First-principles data

Within DFT (PBEsol), W3Ge (P4/mmm, no. 123) is found to have a product of resistivity and electron mean free path in the ab plane of 7.656 10⁻¹⁶ Ω m² and a ρ × λ parallel to the c axis of 5.966 10⁻¹⁶ Ω m².